Simulation summary

bare Ru(0001), surface Ru atom (bonded to 9 Ru, and to N of the adsorbate; 0.1 Å above the adsorbate-free surface's top heavy atom) beside reacted N2O (split into N2 (on Ru) and O (on Ru)), coverage 0.99 per nm² by r²SCAN+rVV10 (remark: other products may be lower) => d_min(Ru–Ru) 2.63 Å, Ru-Ru bond length (max) 2.76 Å, Ru–N bond length to the adsorbate 1.98 Å